First-principles data

[HISS] NpBaP₂O₈ in C2/c: computed widest gap near the Fermi level = 5.351 eV, computed gap between filled and empty levels = 5.351 eV, largest spin moment on one atom = 2.666 μB
[BLYP] Sc6MnBi2 in P-62m: density of states within about 0.4 eV of the Fermi level = 0.868 states/eV per atom
[DFT-r2SCAN] Bi₂CuCsS₄ in P2₁/m, Te_{S} defect (next to 4 Bi), 1 in 16 (remark: doubtful: the cells may differ in a second way, such as a distortion that only some of them made, so their differences needn't come from the stated change): substitution energy = 0.51 eV
[M06-SX] HgZn2S3 in Pmm2: computed widest gap near the Fermi level = 2.189 eV, computed gap between filled and empty levels = 2.189 eV
[DFT-r2SCAN] CuAg₂ in P3̄m1, Au_{Ag} defect (site 2 of 3), 1 in 24: density of states within about 0.4 eV of the Fermi level = 0.270 states/eV per atom
[DFT (LDA)] AlPtLaSi₂ in I4mm, (100) surface plane, 13.0 Å film: work function = 4.11 eV
[DFT-PBEsol] tetragonal Al₃PdCe: density of states within about 0.2 eV of the Fermi level = 1.796 states/eV per atom, shear modulus (Hill average) = 45.92 GPa, Young's modulus (Hill average) = 118.9 GPa, elastic constant C11 = 148.5 GPa, elastic constant C12 = 58.24 GPa, elastic constant C13 = 76.10 GPa
[DFT-HSE06] Mo₃TaC₄ in Pm3̄m: computed band gap = 0.00 eV
[DFT-PBEsol] monoclinic HfO2 in P21/c, (100) surface, 5.0 Å film: ionization energy = 7.36 eV
[r²SCAN+D3(BJ)] AuSc₃O₆ in P1̄: mean electron mass = 1.78 m_e
[DFT-r2SCAN] ordered CdS₀.₅Se₀.₅ in I4₁/amd: volume = 21.6 Å³/atom
[HISS] CoFeSi in P6̄2m, (101̄0) surface plane, 10.1 Å film (remark: doubtful: the run may have ended in a false, metastable or unconverged electronic or spin state): work function = 4.28 eV
[PBEsol+DMFT] V₃WTa₂C₆ in C2/m, neutral Va_{V} defect (site 1 of 2), 24-atom cell: largest lasting moment of a d shell in the paramagnet = 0.181 μB, largest instantaneous moment of a d shell = 1.754 μB
[DFT-HSE06] SnPd₂P in Pnma, (010) surface plane, 9.2 Å film: computed band gap = 0.00 eV
[DFT-r2SCAN] CoB in I4₁/amd, (110) surface plane, 5.2 Å film: density of states within about 0.2 eV of the Fermi level = 0.622 states/eV per atom
[PET-OMAD-S (machine-learned potential)] ordered ZnS₀.₂Se₀.₄Te₀.₄ in I4̄m2: elastic constant C44 = 36.49 GPa, Poisson's ratio (Hill average) = 0.299, longitudinal speed of sound in a polycrystal = 4.189 km/s, transverse speed of sound in a polycrystal = 2.245 km/s, elastic Debye temperature = 259.4 K